First-principles data

orthorhombic GaTaO₄ (gallium tantalate) (Pbcn) / mBEEF / theoretical minimum direct band gap: 3.520 eV
Fe₄Zn₃, thin film exposing the (001) face, thickness ≈ 10 Å, indexed as {100} in the underlying cubic cell, Hg substituted for the outermost Zn / LDA / DOS within ~0.2 eV of EF: 1.162 states/eV per atom / spin polarization around the Fermi energy: 15.16 % / largest local spin magnetic moment μ_spin: 1.796 μ_B
orthorhombic TiNbPd₁₄ (Cmmm) / MACE-MPA-0 (machine-learned potential) / average volume per atom: 15.4 Å^3/atom
trigonal Hf₂CoCu₃Al₂ (P3m1), neutral Al-on-Cu antisite defect (next to 3 Al, 1 Co, 3 Cu and 4 Hf), 32-atom supercell, elemental reference states / PET-OMat-S (machine-learned potential) / energy of formation: 0.02 eV
orthorhombic CdTe (cadmium telluride) (Pnma) / sX-LDA / theoretical minimum direct band gap: 1.338 eV; vs lab value: CdTe (F-43m): band gap = 1.5 eV (bulk)
hexagonal Zr₅InPb₃ (P6₃/mcm), substitutional Mo on the Zr site (7-fold site), 1 out of 20 / r²SCAN / DOS within ~0.4 eV of EF: 0.604 states/eV per atom
ScPt2Zn3 (P6/mmm) / r²SCAN / DOS within ~0.4 eV of EF: 0.465 states/eV per atom
rock-salt hafnium carbide (Fm3̄m) / LDA / DOS within ~0.4 eV of EF: 0.150 states/eV per atom
trigonal HfTiSe₂Te₂ (P3m1) / HSEsol / DOS within ~0.4 eV of EF: 0.270 states/eV per atom
trigonal Co₃Ni₂Cu₅ (P3m1) / r²SCAN / DOS within ~0.4 eV of EF: 0.641 states/eV per atom / spin polarization around the Fermi energy: -54.01 % / largest local spin magnetic moment μ_spin: 2.019 μ_B
zinc-blende ZnTe, substitutional Ta on the Zn site, 1 out of 16 / r²SCAN / energy of substitution: 3.58 eV
orthorhombic V₅Ru₆Si (Cmmm) / r²SCAN / DOS within ~0.4 eV of EF: 1.008 states/eV per atom
Mn2Hg5, (100) film, about 10 Å thick, with Cd for the outermost Hg / PBEsol+DMFT / theoretical band gap: 0.00 eV
Ag2ZnSiTe4 (I-4) / r²SCAN / a-axis lattice constant: 6.332 Å / c: 11.92 Å
tetragonal Ti₃Pd₅ (P4/mmm), substitutional Cd on the Ti site (next to 9 Pd and 5 Ti), with 16.7% cadmium / HISS / DOS within ~0.4 eV of EF: 0.420 states/eV per atom
tetragonal BaFeRhP₂ (I4̄m2) / HSE06 / DOS within ~0.4 eV of EF: 0.294 states/eV per atom
orthorhombic NbIr (Pmma), (001) surface plane, 4.8-Å-thick slab / PBEsol / vacuum work function: 4.37 eV
ZrSeTe, sheet / r²SCAN / conduction band minimum below the vacuum level: 4.99 eV
CdGa4Sb4Se (Cm) / HSE06 / theoretical largest spacing between adjacent energy levels near the Fermi level: 0.721 eV / theoretical occupied-unoccupied gap: 0.721 eV
Ni2Sn (P63/mmc) / HISS / DOS within ~0.2 eV of EF: 0.371 states/eV per atom
tetragonal Ag₂Fe₂Rh₈AlGa₃ (I4/mmm) / r²SCAN (remark: doubtful: it includes the strain energy of another functional's geometry) / formation enthalpy: -0.43 eV/atom
HfTaNb₂S₈, substitutional N on the S site (next to 2 Nb and 1 Ta) in a sheet, 1 out of 24 / rMS-RPBEl / DOS within ~0.4 eV of EF: 0.305 states/eV per atom
cubic HfPo (Fm3̄m), (001) surface plane, 8.9-Å-thick slab / PBEsol (remark: doubtful) / DOS within ~0.2 eV of EF: 1.506 states/eV per atom
monoclinic Y₅Fe₂ (C2/c) / MACE-MPA-0 (machine-learned potential) / formation enthalpy: 0.03 eV/atom
CsCl-type YbIr, (110) surface plane, 9.3-Å-thick slab / N12 (remark: doubtful: this method may have relaxed the cell to another structure than the given one) / surface energy σ: 1.32 J m-2
KYO2 (P63/mmc) / N12-SX / theoretical band gap: 5.84 eV
orthorhombic TaIrSi (Pnma), (110) surface plane, 4.9-Å-thick slab / r²SCAN / vacuum work function: 4.62 eV
ZrReS₄, substitutional Bi on the Re site in a sheet, 1 out of 6 / r2SCAN+SOC / ionization energy: 5.89 eV
tetragonal Ca₃Y (P4/nmm), (001) surface plane, 21.5-Å-thick slab / HISS / DOS within ~0.2 eV of EF: 0.901 states/eV per atom
rhombohedral CoNi₃Cu₄ (R3m) / MACE-MPA-0 (machine-learned potential) / isotropic shear modulus μ (Hill approximation): 71.69 GPa / Young's modulus (Voigt–Reuss–Hill average): 187.8 GPa / C11: 296.9 GPa / C12: 123.1 GPa / C13: 85.50 GPa / C33: 302.1 GPa
monoclinic SnSe₅ (C2/m), isolated sheet, 2-layer / HSE06+D3 / ionization energy: 6.12 eV
SrLa4Pt4, (100) film, about 10 Å thick (on the ordered crystal's own axes), with Y for the outermost La / PBEsol / average nearest-neighbor distance ⟨dNN⟩: 2.803 Å / vertical distance between the top and bottom atoms: 8.189 Å / distance from a substituted site to the nearest host atom in the film: 2.719 Å